{"compound": "Cd₂Ge₃O₈", "space_group": "No. 12", "method": "DFT-PBEsol", "incompressibility [GPa]": 155}
{"compound": "Pd3Sb", "space_group": "Pm-3m", "method": "DFT-r2SCAN", "second-order elastic constant C44 [GPa]": 40.83, "Poisson's ratio (Voigt–Reuss–Hill average)": 0.390, "polycrystalline longitudinal sound velocity [km s⁻¹]": 4.334, "polycrystalline transverse sound velocity [km s⁻¹]": 1.837, "elastic Debye temperature θD [K]": 243.9}